{"formula": "2H-WSe2 (space group P63/mmc) with Hf replacing 4.17% of the W atoms (6.7×10²⁰ cm⁻³)", "case": "non-SOC calculation, bulk layered phase, ordered array of charge-neutral dopants, undoped lattice constants from r2SCAN+rVV10", "xc": "TASK on r²SCAN+rVV10 geometries", "remark": "not checked against measurements; its carriers are neither clearly free nor bound", "conduction valley energy at k = K + 0.25(H − K) relative to the CBM in the undoped host [eV]": 0.096, "change on doping of the conduction-band valley energy at 0.25 from K to H relative to EC [eV]": 0.023, "depth of the valence valley at K below the valence band edge in the undoped host [eV]": 0.222}
{"formula": "F-doped 2H-MoSe2 (P63/mmc, 6.25% of Se sites substituted, 2.0×10²¹ cm⁻³)", "case": "layered bulk, q = 0 dopants in a periodic supercell, cell fixed at the host r2SCAN+rVV10 lattice, dopant site m, spin-orbit coupling not included", "xc": "LAK on r²SCAN+rVV10 geometries", "remark": "not checked against measurements; another form is close in energy, and other methods may prefer it", "conduction valley energy at k = K + 0.25(H − K) relative to the CBM in the undoped host [eV]": 0.172, "change on doping of the conduction-band valley energy at 0.25 from K to H relative to EC [eV]": -0.029, "depth of the valence valley at K below the valence band edge in the undoped host [eV]": 0.313, "Δ(E_VBM − E_K) of the valence valley at K on doping [eV]": -0.002}